Calculated properties

crystal; case; functional; remark; 200 °C forward rate constant, log10(k/s⁻¹); 300 °C forward rate constant, log10(k/s⁻¹); 400 °C forward rate constant, log10(k/s⁻¹); log10 kb (s⁻¹ per site, unit coverages) at 300 °C
dissociation step *CHCHO → *HCO + *CH on the (111) facet of Mo; -; harmonic transition-state theory on rev-vdW-DF2; this method missed its lab check on barriers; 6.0; 7.1; 8.0; 9.0
reaction tmm* → CH2C(CH)CH2* + H* on Ru(10-15); tmm: trimethylenemethane; harmonic transition-state theory on RPBE//rev-vdW-DF2; -; 6.0; 7.2; 8.1; 4.9